compound & case & method & remark & 0 K thermochemical threshold energy [eV] \\
\hline
the gas-phase dissociative electron attachment e⁻ + SnMe3(GeH3) → SnMe2(GeH3)⁻ + CH3 & - & PBE0-D3(BJ)//ωB97X-D3(BJ) & not checked against measurements & 0.88 \\
the gas-phase dissociative ionization e⁻ + SiI(OMe)2 → SiI(OMe) + OCH3⁺ (rearranged) + 2 e⁻ & - & CCSD(T)//ωB97X-D3(BJ) & not checked against measurements & 10.10 \\
the gas-phase dissociative ionization e⁻ + NiCpH → NiCp⁺ + H + 2 e⁻ & - & ωB97M-V//ωB97X-D3(BJ) & not checked against measurements & 9.67 \\
the gas-phase dissociative ionization e⁻ + MnMe(CO)4 → MnMe(CO)3⁺ + CO + 2 e⁻ & - & ωB97M-V//ωB97X-D3(BJ) & not checked against measurements; far from the other functionals; a ground state's spin is unsure & 7.62 \\
the gas-phase dissociative ionization e⁻ + YCl2(OiPr) → YCl(OiPr) + Cl⁺ + 2 e⁻ & - & r2SCAN-D4//ωB97X-D3(BJ) & not checked against measurements & 18.31 \\
the gas-phase dissociative ionization e⁻ + Ru(allyl)Br → Ru(allyl) + Br⁺ + 2 e⁻ & - & PBE0-D3(BJ)//ωB97X-D3(BJ) & not checked against measurements & 15.44 \\
formation of H⁻ and neutral GeH(py) by DEA to GeH$_{2}$(py) in the gas phase & py: pyridine & CCSD(T)//ωB97X-D3(BJ) & not checked against measurements & 2.20 \\
reaction WCl$_{5}$(SH)(g) + e⁻ → WCl$_{5}$⁺(g) + SH⁻(g) + e⁻ & - & B2GP-PLYP-D3(BJ)//ωB97X-D3(BJ) & not checked against measurements & 7.89 \\
gas-phase dissociative electron attachment e⁻ + SbMe2(NCO) → SbMe2⁻ + NCO & - & PBE0-D3(BJ)//ωB97X-D3(BJ) & not checked against measurements & 2.71 \\
electron-induced dipolar dissociation (DD) of an isolated Ti(OH) molecule into Ti⁺ and [OH]⁻ & - & ωB97M-V//ωB97X-D3(BJ) & not checked against measurements; unsure, as CCSD(T) disagrees; a ground state's spin is unsure & 9.27 \\
the gas-phase dissociative ionization e⁻ + GaH(NMe3) → GaH + NMe3⁺ + 2 e⁻ & - & CCSD(T)//ωB97X-D3(BJ) & not checked against measurements & 8.44 \\
the gas-phase dissociative ionization e⁻ + AlMe2(NH2) → AlMe(NH2) + CH3⁺ + 2 e⁻ & - & ωB97M-V//ωB97X-D3(BJ) & not checked against measurements & 13.43 \\